Calculated properties

DFT (PBEsol) predicts that the (100) surface of tetragonal NpAsS in P4/nmm, No. 129 (film 5.7 angstroms in thickness) has an average nearest-neighbor distance of 2.664 angstrom, a separation of the film's two opposite outermost atomic planes of 3.835 angstrom and a smallest interatomic separation of 2.629 angstrom.
DFT (r2SCAN) predicts that the (110) surface of arsenopyrite-type FeAsSe (film 11.8 angstroms in thickness) (remark: doubtful) has an average nearest-neighbor distance of 2.343 angstrom, a separation of the film's two opposite outermost atomic planes of 12.36 angstrom and a smallest interatomic separation of 2.310 angstrom.
DFT (r2SCAN) predicts that the (100) surface of tetragonal YRuSi in P4/nmm, No. 129 (film 14.6 angstroms in thickness) has an average nearest-neighbor distance of 2.571 angstrom, a separation of the film's two opposite outermost atomic planes of 12.63 angstrom and a smallest interatomic separation of 2.392 angstrom.
HSE06+D3 gives a 2D sheet of monoclinic KSnFI₂ in P2₁/m, No. 11 (layer number N = 1) an average nearest-neighbor distance of 2.656 angstrom, a separation of the outermost nuclei along the surface normal of 6.536 angstrom, a cell length a of 4.487 angstrom and a lattice constant b of 8.352 angstrom.
DFT (PBEsol) gives a (001) thin film of FeNi₂ (~9 Å thick, outermost Fe replaced by Mn) an average nearest-neighbor distance of 2.414 angstrom, a separation of the outermost nuclei along the surface normal of 7.275 angstrom and a nearest-neighbor distance between a substituted site and the rest of the film of 2.482 angstrom.
DFT (r2SCAN) gives the (11-20) surface of rhombohedral SrNiGe₂ in R-3m, No. 166 (film 8.0 angstroms in thickness) an average nearest-neighbor distance of 2.585 angstrom, a separation of the film's two opposite outermost atomic planes of 6.407 angstrom and a smallest interatomic separation of 2.370 angstrom.
hybrid DFT (HSE06) predicts that the (100) surface of Li2BaAs2 in I4/mmm (9.0 Å film) has an average nearest-neighbor distance of 2.658 angstrom, a separation of the film's two opposite outermost atomic planes of 7.218 angstrom and a smallest interatomic separation of 2.464 angstrom.
DFT (PBEsol) predicts that a (10-10) thin film of Sc₃RhNi₂Sn₃ (approximately 13 Å thick, indexed in the ordered unit cell, with Hf on the outermost Sc sites) has an average nearest-neighbor distance of 2.636 angstrom, a separation of the outermost nuclei along the surface normal of 10.84 angstrom and a nearest-neighbor distance between a substituted site and the rest of the film of 2.619 angstrom.
DFT (r2SCAN) predicts that the (11-20) surface of trigonal SrYAu₂Zn₂ in P-3m1, No. 164 (film 9.1 angstroms in thickness) has an average nearest-neighbor distance of 2.760 angstrom, a separation of the film's two opposite outermost atomic planes of 6.884 angstrom and a smallest interatomic separation of 2.549 angstrom.
DFT (PBEsol) gives the (100) surface of orthorhombic Sr₂GdO₄ in Pbam, No. 55 (film 9.2 angstroms in thickness) an average nearest-neighbor distance of 2.279 angstrom, a separation of the film's two opposite outermost atomic planes of 8.381 angstrom and a smallest interatomic separation of 2.120 angstrom.
DFT (r2SCAN) gives the (100) surface of tetragonal LaNi₂SnP in P4/nmm, No. 129 (film 10.6 angstroms in thickness) an average nearest-neighbor distance of 2.493 angstrom, a separation of the film's two opposite outermost atomic planes of 8.993 angstrom and a smallest interatomic separation of 2.180 angstrom.
DFT (PBEsol) predicts that a (010) thin film of TlF (thallium(I) fluoride) (~9 Å thick, outermost Tl replaced by K) has an average nearest-neighbor distance of 2.472 angstrom, a separation of the outermost nuclei along the surface normal of 6.689 angstrom and a nearest-neighbor distance between a substituted site and the rest of the film of 2.462 angstrom.
DFT (r2SCAN) predicts that the (010) surface of monoclinic Pd₄CuSn in C2/m, No. 12 (film 4.3 angstroms in thickness) has an average nearest-neighbor distance of 2.693 angstrom, a separation of the film's two opposite outermost atomic planes of 2.712 angstrom and a smallest interatomic separation of 2.693 angstrom.
DFT (r2SCAN) predicts that the (001) surface of orthorhombic Pd₆NiIn₅ in Immm, No. 71 (film 12.9 angstroms in thickness) has an average nearest-neighbor distance of 2.714 angstrom, a separation of the film's two opposite outermost atomic planes of 11.38 angstrom and a smallest interatomic separation of 2.651 angstrom.
DFT (r2SCAN) gives the (101) surface of tetragonal Y₂ScGe₂ in P4/mbm, No. 127 (film 9.1 angstroms in thickness) an average nearest-neighbor distance of 2.770 angstrom, a separation of the film's two opposite outermost atomic planes of 8.227 angstrom and a smallest interatomic separation of 2.531 angstrom.
hybrid DFT (HSE06) predicts that the (100) surface of tetragonal MgZn₄Se₅ in I-4, No. 82 (film 9.0 angstroms in thickness) has an average nearest-neighbor distance of 2.359 angstrom, a separation of the film's two opposite outermost atomic planes of 8.845 angstrom and a smallest interatomic separation of 2.256 angstrom.
r2SCAN+D3(BJ) gives a 2D sheet of monoclinic Hf₄Se₅Te₃ in Pm, No. 6 (2-layer) an average nearest-neighbor distance of 2.718 angstrom, a separation of the outermost nuclei along the surface normal of 10.21 angstrom and an avg. interlayer spacing of 6.538 angstrom.
DFT (PBEsol) gives the (0001) surface of Sr3MnN3 in P63/m (5.2 Å film) an average nearest-neighbor distance of 2.063 angstrom, a separation of the film's two opposite outermost atomic planes of 2.657 angstrom and a smallest interatomic separation of 1.687 angstrom.
hybrid DFT (HSE06) gives the (111) surface of fluorite-type uranium dinitride (film 18.1 angstroms in thickness) an average nearest-neighbor distance of 2.255 angstrom, a separation of the film's two opposite outermost atomic planes of 16.52 angstrom and a smallest interatomic separation of 2.250 angstrom.
DFT (r2SCAN) gives the (001) surface of tetragonal LaPd₄Ge₂ in P4₂/mnm, No. 136 (film 9.8 angstroms in thickness) an average nearest-neighbor distance of 2.585 angstrom, a separation of the film's two opposite outermost atomic planes of 8.140 angstrom and a smallest interatomic separation of 2.465 angstrom.
DFT (r2SCAN) predicts that the (11-20) surface of rhombohedral IrRh₂Pt in R-3m, No. 166 (film 8.1 angstroms in thickness) has an average nearest-neighbor distance of 2.601 angstrom, a separation of the film's two opposite outermost atomic planes of 6.713 angstrom and a smallest interatomic separation of 2.540 angstrom.
DFT (PBEsol) predicts that the (110) surface of Se in Cmcm (8.7 Å film) has an average nearest-neighbor distance of 2.510 angstrom, a separation of the film's two opposite outermost atomic planes of 7.242 angstrom and a smallest interatomic separation of 2.474 angstrom.
DFT (r2SCAN) predicts that the (0001) surface of MgAg3Ga3 in R-3 (10.4 Å film) has an average nearest-neighbor distance of 2.683 angstrom, a separation of the film's two opposite outermost atomic planes of 8.618 angstrom and a smallest interatomic separation of 2.602 angstrom.
DFT (r2SCAN) predicts that the (110) surface of PtGe2 in Pnnm (16.9 Å film) has an average nearest-neighbor distance of 2.500 angstrom, a separation of the film's two opposite outermost atomic planes of 15.25 angstrom and a smallest interatomic separation of 2.463 angstrom.
DFT (PBEsol) gives the (10-10) surface of trigonal TaMoN₂ in P-3m1, No. 164 (film 12.4 angstroms in thickness) an average nearest-neighbor distance of 2.136 angstrom, a separation of the film's two opposite outermost atomic planes of 11.19 angstrom and a smallest interatomic separation of 2.081 angstrom.
DFT (r2SCAN) gives the (100) surface of tetragonal TiNbSb in I4mm, No. 107 (film 3.5 angstroms in thickness) an average nearest-neighbor distance of 2.678 angstrom, a separation of the film's two opposite outermost atomic planes of 1.644 angstrom and a smallest interatomic separation of 2.604 angstrom.
DFT (r2SCAN) gives the (111) surface of cubic Sc₂Ir₆B in Fm-3m, No. 225 (film 13.8 angstroms in thickness) an average nearest-neighbor distance of 2.237 angstrom, a separation of the film's two opposite outermost atomic planes of 11.69 angstrom and a smallest interatomic separation of 2.056 angstrom.
DFT (PBEsol) predicts that the (100) surface of tetragonal ErSF in P4/nmm, No. 129 (film 5.6 angstroms in thickness) (remark: not the ground state) has an average nearest-neighbor distance of 2.425 angstrom, a separation of the film's two opposite outermost atomic planes of 5.762 angstrom and a smallest interatomic separation of 2.184 angstrom.
DFT (r2SCAN) gives the (110) surface of MgZr4Cu in P4/mmm (8.8 Å film) an average nearest-neighbor distance of 2.852 angstrom, a separation of the film's two opposite outermost atomic planes of 6.867 angstrom and a smallest interatomic separation of 2.677 angstrom.
DFT (PBEsol) gives a (100) thin film of Sc₄FeCo₃ (thickness ≈ 9 Å, indexed as {110} in the underlying cubic cell, Ni substituted for the outermost Co) an average nearest-neighbor distance of 2.575 angstrom, a separation of the outermost nuclei along the surface normal of 6.647 angstrom and a nearest-neighbor distance between a substituted site and the rest of the film of 2.520 angstrom.
DFT (r2SCAN) predicts that the (010) surface of monoclinic Sc₆Se₅ in C2/m, No. 12 (film 11.3 angstroms in thickness) has an average nearest-neighbor distance of 2.678 angstrom, a separation of the film's two opposite outermost atomic planes of 9.724 angstrom and a smallest interatomic separation of 2.637 angstrom.
hybrid DFT (HSE06) gives the (010) surface of monoclinic FrSeO₂F in P2₁/m, No. 11 (film 16.5 angstroms in thickness) an average nearest-neighbor distance of 1.973 angstrom, a separation of the film's two opposite outermost atomic planes of 15.74 angstrom and a smallest interatomic separation of 1.619 angstrom.